Relaxed structures from a DFT study of interstitial F at the In core of the 90° Shockley partial in InP (F-43m)

They can include metastable forms and reference structures, such as a clean host or a free molecule. Learned potentials proposed many of the starting structures, and made any amorphous part.

The defect in the dipole's cell (FIn288P288, charge -1), relaxed in r2SCAN:
577
Lattice="20.4103 -20.5032 0.021 22.9027 20.5032 -0.0398 0 0 16.707" pbc="T T T"
P 21.212 -17.53 0.033
In 23.602 -16.668 0.029
P 16.274 -14.105 0.033
P 23.501 -14.111 0.013
In 18.687 -13.251 0.027
P 11.418 -10.683 0.039
P 18.669 -10.685 0.013
In 13.839 -9.811 0.015
In 21.082 -9.832 0.004
In 30.655 -6.501 -0.005
In 8.945 -6.38 0.029
P 8.851 -3.822 0.03
In 3.955 -2.987 0.026
P 39.669 -0.439 -0.001
In 1.114 0.418 0.03
In 8.098 0.401 0.033
P 36.862 2.924 0.022
In 39.264 3.826 0.012
P 31.892 6.348 0.034
P 24.608 6.417 -0.02
P 17.444 6.454 -0.013
In 34.321 7.224 0.023
In 19.84 7.297 -0.021
In 27.034 7.255 -0.011
P 19.835 9.843 -0.007
P 27.055 9.818 -0.006
In 15.036 10.65 0.015
In 22.234 10.698 -0.014
In 29.476 10.671 0.013
P 29.437 13.236 -0.002
P 22.175 13.251 -0.008
In 17.352 14.102 0.012
In 24.579 14.101 -0.011
P 24.45 16.655 -0.017
In 19.588 17.52 0.002
P 37.628 -3.858 0.054
In 33.004 -3.07 0.136
P 3.543 -0.447 0.091
In 37.192 0.338 0.083
In 15.194 0.665 0.061
In 31.9 3.758 0.087
P 14.986 13.188 0.065
P 33.65 -0.71 0.515
F 13.258 0.076 0.539
In 11.558 0.573 1.761
P 12.739 -3.725 1.945
In 12.663 -6.314 2.042
In 15.261 -2.955 2.042
P 29.992 -0.515 1.993
P 22.972 -0.433 2.036
In 25.427 0.432 1.955
P 25.726 2.983 2.038
P 11.407 3.087 2.026
In 28.193 3.8 2.041
In 6.742 3.897 2.048
In 9.058 7.288 2.029
P 17.617 -17.518 2.129
In 20.018 -16.662 2.123
P 19.91 -14.103 2.11
P 27.08 -14.063 2.071
In 15.023 -13.284 2.124
In 22.311 -13.25 2.101
P 15.034 -10.695 2.108
P 22.279 -10.692 2.09
P 29.451 -10.68 2.064
In 31.865 -9.888 2.071
In 10.216 -9.78 2.128
In 17.458 -9.834 2.103
In 24.676 -9.83 2.084
P 31.854 -7.359 2.065
P 17.515 -7.263 2.101
P 24.707 -7.277 2.074
P 10.225 -7.188 2.115
In 19.942 -6.412 2.085
In 27.108 -6.432 2.066
P 27.2 -3.88 2.053
P 5.217 -3.824 2.125
P 20.101 -3.848 2.082
In 22.531 -2.971 2.059
In 29.599 -3.046 2.051
In 36.482 -2.88 2.149
In 18.357 0.43 2.12
In 40.86 0.427 2.076
P 4.387 2.972 2.092
P 18.517 2.988 2.066
In 35.58 3.651 2.139
In 13.799 3.916 2.077
In 20.918 3.865 2.06
P 35.515 6.282 2.099
P 13.837 6.449 2.065
P 21.008 6.419 2.069
P 28.254 6.375 2.067
In 30.692 7.218 2.128
In 16.24 7.27 2.079
In 23.414 7.283 2.069
P 16.238 9.81 2.095
P 23.435 9.84 2.077
P 30.707 9.807 2.101
In 18.626 10.684 2.081
In 25.848 10.694 2.079
P 18.568 13.231 2.085
P 25.807 13.255 2.081
In 20.956 14.096 2.08
In 28.222 14.118 2.087
P 20.826 16.643 2.073
In 23.211 17.506 2.07
P 22.866 20.053 2.072
In 34.219 -6.443 2.185
In 7.635 -2.923 2.151
P 15.97 -0.467 2.156
P 36.032 -0.401 2.195
In 4.772 0.426 2.164
P 33.059 2.833 2.207
P 34.151 -3.918 2.267
P 7.23 -0.382 2.28
In 32.405 0.31 2.426
P 12.328 -0.459 3.953
In 28.829 0.418 4.02
P 30.652 -4.069 4.116
In 26.088 -2.99 4.14
In 11.616 -2.941 4.114
P 26.438 -0.446 4.115
In 37.418 0.411 4.089
P 14.942 2.986 4.136
P 22.096 2.991 4.143
In 24.522 3.855 4.126
P 24.621 6.418 4.148
P 10.257 6.495 4.121
In 27.045 7.272 4.147
P 21.224 -17.523 4.212
In 23.618 -16.666 4.205
P 16.295 -14.088 4.207
P 23.507 -14.11 4.19
In 25.897 -13.252 4.178
In 18.706 -13.242 4.197
P 11.419 -10.691 4.209
P 18.68 -10.681 4.187
P 25.855 -10.702 4.169
In 28.251 -9.87 4.156
In 13.83 -9.78 4.185
In 21.091 -9.832 4.178
P 21.137 -7.273 4.169
P 28.25 -7.333 4.152
P 13.856 -7.188 4.162
In 30.664 -6.584 4.152
In 16.305 -6.372 4.181
In 23.542 -6.406 4.16
In 9.021 -6.257 4.207
P 23.679 -3.852 4.151
P 37.7 -3.871 4.185
P 16.424 -3.801 4.177
P 9.049 -3.645 4.214
In 3.931 -2.997 4.205
In 18.9 -2.978 4.162
P 3.543 -0.454 4.206
P 19.394 -0.448 4.238
P 39.837 -0.438 4.227
In 1.135 0.427 4.187
In 14.72 0.437 4.178
In 21.823 0.439 4.15
P 29.369 2.937 4.16
P 36.911 2.962 4.226
P 7.871 3.103 4.158
In 17.339 3.848 4.152
In 39.304 3.852 4.182
In 10.246 3.966 4.151
P 31.891 6.316 4.232
P 17.411 6.4 4.163
In 34.318 7.216 4.176
In 12.659 7.293 4.155
In 19.808 7.267 4.157
P 12.648 9.826 4.154
P 19.822 9.818 4.164
P 27.079 9.843 4.161
In 15.049 10.65 4.185
In 22.221 10.684 4.165
In 29.502 10.72 4.176
P 15.02 13.184 4.218
P 22.167 13.237 4.168
P 29.502 13.305 4.17
In 17.388 14.092 4.179
In 24.568 14.091 4.168
P 24.434 16.644 4.164
In 19.655 17.518 4.179
In 31.888 3.715 4.288
In 32.955 -3.108 4.373
In 8.354 0.588 4.412
P 32.294 -0.623 5.009
In 10.832 0.589 5.719
P 30.226 -0.637 5.891
P 29.454 -10.673 6.249
P 24.712 -7.275 6.248
In 27.117 -6.445 6.242
P 20.097 -3.856 6.242
P 27.208 -3.894 6.229
In 29.612 -3.122 6.189
In 22.521 -2.981 6.236
P 36.249 -0.465 6.185
P 22.946 -0.443 6.242
In 25.346 0.462 6.214
P 11.434 3.04 6.188
P 18.494 2.976 6.24
P 25.695 3.005 6.228
In 20.903 3.847 6.229
In 13.82 3.873 6.237
In 28.143 3.856 6.21
P 13.84 6.421 6.228
P 21.001 6.407 6.241
P 28.236 6.416 6.247
In 9.064 7.289 6.225
In 23.409 7.269 6.235
P 23.431 9.827 6.25
In 25.844 10.678 6.25
P 17.628 -17.508 6.32
In 20.032 -16.655 6.307
P 19.914 -14.096 6.29
P 27.085 -14.066 6.279
In 15.072 -13.228 6.29
In 22.317 -13.248 6.281
P 15.05 -10.656 6.272
P 22.283 -10.69 6.268
In 31.86 -9.866 6.267
In 10.216 -9.78 6.292
In 17.475 -9.819 6.271
In 24.68 -9.828 6.254
P 17.524 -7.256 6.255
P 31.854 -7.33 6.266
P 10.226 -7.188 6.292
In 34.245 -6.493 6.328
In 19.948 -6.412 6.255
In 12.665 -6.317 6.277
P 5.197 -3.852 6.285
P 12.738 -3.728 6.288
In 36.534 -3.013 6.271
In 7.604 -2.931 6.287
In 15.242 -2.919 6.29
P 6.997 -0.439 6.338
In 4.625 0.422 6.325
In 18.122 0.433 6.288
In 40.964 0.453 6.293
P 4.38 2.98 6.281
In 35.675 3.84 6.299
In 6.748 3.889 6.276
P 35.559 6.407 6.279
In 30.677 7.248 6.287
In 16.234 7.263 6.254
P 16.24 9.807 6.269
P 30.701 9.828 6.27
In 18.632 10.669 6.255
P 18.586 13.214 6.258
P 25.798 13.238 6.254
In 20.972 14.09 6.266
In 28.211 14.097 6.253
P 20.852 16.639 6.268
In 23.235 17.513 6.267
P 22.962 20.068 6.286
P 34.203 -3.955 6.407
P 15.654 -0.378 6.391
P 33.251 2.921 6.397
In 33.918 0.43 6.711
P 10.565 -0.444 8.072
In 29.129 0.434 8.094
P 26.636 -0.434 8.209
P 25.876 -10.652 8.345
In 28.279 -9.814 8.335
P 21.136 -7.269 8.345
P 28.307 -7.264 8.333
P 13.889 -7.233 8.343
In 16.328 -6.403 8.348
In 23.546 -6.403 8.336
In 30.712 -6.432 8.345
P 30.793 -3.871 8.318
P 16.478 -3.846 8.333
P 23.693 -3.843 8.321
In 18.923 -2.991 8.333
In 26.103 -2.961 8.3
In 11.263 -2.916 8.277
P 19.363 -0.456 8.318
In 21.766 0.447 8.303
In 37.374 0.389 8.265
P 7.934 2.979 8.338
P 22.077 2.994 8.322
P 29.401 2.976 8.271
P 15.012 3.099 8.329
In 10.289 3.898 8.288
In 17.386 3.908 8.331
In 24.499 3.868 8.313
P 10.257 6.441 8.3
P 17.446 6.448 8.337
P 24.601 6.423 8.332
In 12.657 7.258 8.315
In 19.838 7.294 8.334
In 27.026 7.264 8.339
P 12.651 9.793 8.319
P 19.838 9.842 8.348
P 27.052 9.825 8.346
In 22.238 10.692 8.344
P 29.436 13.242 8.35
In 17.392 14.045 8.348
P 21.233 -17.521 8.4
In 23.62 -16.656 8.39
P 16.281 -14.09 8.387
P 23.517 -14.097 8.371
In 18.698 -13.243 8.377
In 25.896 -13.2 8.353
P 11.414 -10.668 8.39
P 18.674 -10.679 8.364
In 13.839 -9.808 8.368
In 21.088 -9.83 8.355
In 8.946 -6.376 8.383
P 37.692 -3.917 8.364
P 8.848 -3.819 8.386
In 3.968 -2.99 8.392
P 39.776 -0.45 8.356
In 1.174 0.432 8.437
In 8.174 0.404 8.418
P 36.892 2.935 8.386
In 31.89 3.768 8.415
In 39.298 3.849 8.368
P 31.887 6.354 8.377
In 34.31 7.247 8.362
In 15.044 10.64 8.359
In 29.473 10.677 8.359
P 15.006 13.182 8.404
P 22.183 13.245 8.355
In 24.587 14.097 8.35
P 24.464 16.65 8.355
In 19.641 17.496 8.354
P 3.586 -0.447 8.469
In 14.542 0.589 8.533
In 33.204 -3.083 8.572
P 33.944 -0.616 9.189
In 12.063 0.594 9.84
P 35.969 -0.616 10.164
P 12.751 -3.718 10.295
P 29.997 -0.499 10.264
In 25.404 0.446 10.294
P 27.084 -14.064 10.426
P 22.283 -10.687 10.443
P 29.448 -10.683 10.419
In 31.86 -9.902 10.422
In 24.681 -9.824 10.435
P 31.844 -7.372 10.417
P 17.514 -7.267 10.446
P 24.716 -7.27 10.424
In 19.94 -6.417 10.433
In 27.118 -6.423 10.415
In 12.667 -6.302 10.397
P 20.096 -3.855 10.424
P 27.216 -3.868 10.389
In 22.521 -2.973 10.401
In 29.618 -3.043 10.389
In 15.277 -2.936 10.401
P 15.921 -0.45 10.435
P 22.965 -0.434 10.364
In 18.291 0.43 10.432
P 11.433 3.039 10.372
P 18.518 2.985 10.417
P 25.716 2.993 10.385
In 28.178 3.817 10.389
In 6.754 3.895 10.401
In 13.791 3.949 10.384
In 20.913 3.864 10.417
P 35.504 6.311 10.441
P 21.007 6.419 10.426
P 28.247 6.388 10.418
P 13.848 6.477 10.42
In 9.064 7.283 10.38
In 16.252 7.272 10.426
In 23.413 7.282 10.427
P 16.247 9.811 10.444
P 23.436 9.839 10.437
P 30.705 9.822 10.447
In 18.634 10.68 10.44
In 25.849 10.692 10.439
P 25.811 13.253 10.444
In 20.964 14.09 10.443
In 28.226 14.116 10.447
In 23.217 17.506 10.437
P 22.853 20.054 10.444
P 17.629 -17.509 10.489
In 20.033 -16.652 10.483
P 19.911 -14.095 10.465
In 15.023 -13.276 10.475
In 22.314 -13.244 10.455
P 15.031 -10.691 10.463
In 10.214 -9.768 10.482
In 17.458 -9.837 10.453
P 10.229 -7.178 10.469
In 34.227 -6.546 10.542
P 5.227 -3.826 10.49
In 36.511 -3.124 10.468
In 7.646 -2.925 10.518
In 4.803 0.429 10.535
In 40.853 0.442 10.467
P 4.397 2.973 10.452
In 35.544 3.703 10.453
In 30.681 7.238 10.466
P 18.575 13.227 10.454
P 20.83 16.642 10.45
P 7.254 -0.385 10.641
P 33.024 2.879 10.561
P 34.164 -4.018 10.693
In 32.311 0.4 10.869
P 12.329 -0.409 12.247
In 28.82 0.416 12.326
P 26.43 -0.443 12.441
P 23.501 -14.111 12.544
In 25.893 -13.255 12.528
P 18.67 -10.693 12.539
P 25.847 -10.706 12.522
In 28.244 -9.879 12.511
In 13.829 -9.775 12.542
In 21.082 -9.839 12.53
P 21.13 -7.279 12.519
P 28.237 -7.342 12.504
P 13.855 -7.184 12.519
In 30.653 -6.609 12.511
In 16.309 -6.385 12.529
In 23.536 -6.409 12.508
P 30.623 -4.092 12.458
P 23.67 -3.852 12.49
P 16.437 -3.82 12.522
In 18.907 -2.985 12.51
In 26.077 -2.989 12.471
In 11.643 -2.881 12.454
P 19.438 -0.46 12.513
P 39.562 -0.44 12.473
In 14.732 0.415 12.495
In 21.853 0.44 12.486
In 37.068 0.404 12.474
P 29.356 2.938 12.499
P 14.941 2.977 12.453
P 22.103 2.993 12.496
P 36.845 2.961 12.529
P 7.879 3.095 12.509
In 17.331 3.845 12.495
In 39.277 3.826 12.523
In 10.261 3.941 12.462
In 24.527 3.856 12.485
P 17.414 6.398 12.516
P 24.625 6.418 12.505
P 10.258 6.477 12.468
In 34.311 7.226 12.535
In 12.655 7.287 12.506
In 19.809 7.268 12.514
In 27.049 7.271 12.509
P 12.643 9.818 12.508
P 19.82 9.822 12.529
P 27.084 9.842 12.519
In 15.052 10.615 12.541
In 22.22 10.684 12.525
In 29.506 10.723 12.533
P 22.164 13.238 12.534
P 29.511 13.306 12.527
In 17.377 14.074 12.548
In 24.567 14.09 12.528
P 24.431 16.643 12.53
In 19.61 17.523 12.526
P 21.226 -17.524 12.57
In 23.619 -16.665 12.559
P 16.27 -14.111 12.558
In 18.687 -13.257 12.551
P 11.418 -10.683 12.561
In 9.03 -6.247 12.563
P 37.664 -3.88 12.596
P 9.071 -3.637 12.572
In 3.93 -2.999 12.564
P 3.526 -0.456 12.554
In 1.117 0.425 12.556
In 31.849 3.78 12.639
P 31.874 6.36 12.576
P 15.021 13.143 12.588
In 32.919 -3.151 12.761
In 8.366 0.581 12.766
P 32.204 -0.66 13.273
In 10.848 0.606 14.047
P 30.165 -0.672 14.204
In 29.557 -3.162 14.531
P 11.428 3.05 14.536
In 13.809 3.867 14.526
P 19.894 -14.112 14.642
P 27.076 -14.073 14.629
In 22.299 -13.261 14.632
In 15.063 -13.237 14.649
P 15.048 -10.663 14.625
P 22.267 -10.701 14.622
P 29.442 -10.694 14.601
In 31.85 -9.891 14.621
In 17.473 -9.825 14.627
In 24.664 -9.839 14.606
P 31.83 -7.363 14.623
P 17.524 -7.261 14.61
P 24.69 -7.287 14.599
P 10.231 -7.188 14.648
In 27.094 -6.461 14.594
In 19.949 -6.413 14.608
In 12.665 -6.302 14.632
P 5.198 -3.858 14.638
P 20.104 -3.853 14.594
P 27.156 -3.911 14.568
P 12.738 -3.707 14.64
In 15.258 -2.966 14.641
In 22.531 -2.979 14.588
In 7.606 -2.942 14.634
P 36.051 -0.457 14.604
P 15.832 -0.445 14.616
P 22.966 -0.442 14.591
In 18.271 0.427 14.576
In 40.773 0.419 14.59
In 25.378 0.451 14.575
P 4.377 2.977 14.632
P 18.504 2.982 14.587
P 25.703 2.997 14.584
In 28.153 3.837 14.577
In 6.743 3.885 14.616
In 20.915 3.852 14.582
P 13.841 6.414 14.581
P 21.006 6.409 14.597
P 28.243 6.402 14.605
P 35.553 6.392 14.625
In 9.058 7.271 14.565
In 16.235 7.26 14.603
In 23.416 7.268 14.593
P 16.237 9.802 14.636
P 23.433 9.826 14.606
P 30.704 9.832 14.629
In 18.624 10.682 14.616
In 25.847 10.675 14.607
P 18.565 13.232 14.639
P 25.799 13.234 14.609
In 20.951 14.106 14.617
In 28.212 14.091 14.607
P 20.812 16.66 14.62
In 23.2 17.521 14.612
P 22.827 20.07 14.594
P 17.592 -17.522 14.657
In 20.003 -16.673 14.652
In 10.22 -9.781 14.652
In 34.222 -6.533 14.684
In 36.44 -2.992 14.671
P 6.967 -0.455 14.661
In 4.604 0.42 14.668
P 33.194 2.965 14.713
In 35.631 3.818 14.658
In 30.677 7.253 14.658
P 34.145 -4.014 14.771
In 33.63 0.452 15.044
P 10.491 -0.44 16.428
In 29.193 0.394 16.489
In 11.265 -2.899 16.637
P 26.668 -0.445 16.573
P 29.416 2.95 16.633
In 10.263 3.906 16.616
In 25.88 -13.219 16.703
P 25.851 -10.676 16.697
In 28.253 -9.852 16.687
P 21.131 -7.27 16.702
P 28.255 -7.313 16.686
P 13.889 -7.233 16.693
In 16.331 -6.411 16.706
In 23.541 -6.405 16.693
P 30.655 -3.971 16.663
P 16.491 -3.849 16.697
P 23.69 -3.844 16.679
In 18.941 -2.988 16.69
In 26.104 -2.966 16.665
P 19.392 -0.452 16.684
In 21.802 0.441 16.666
P 7.915 2.978 16.688
P 22.086 2.991 16.676
P 14.994 3.151 16.671
In 17.407 3.923 16.682
In 24.511 3.861 16.672
P 10.248 6.443 16.653
In 12.652 7.248 16.667
P 12.648 9.783 16.677
